First-principles data

Crystal; Case; Functional; Remark; Bader charge of Ir (ground state) [e]; Bader charge of Ir (with the core hole, counting its charge) [e]
bare Ir(111); "surface Ir atom (bonded to 9 Ir, and to N of the adsorbate; 0.1 Å above the adsorbate-free surface's top heavy atom; one of 2 alike) beside reacted SiH(NMe2)3 (split into C6H18N3Si (on Ir) and H (on Ir)), coverage 0.98 per nm²"; r²SCAN on r²SCAN+rVV10 geometries; other products may be lower; 0.07; -0.09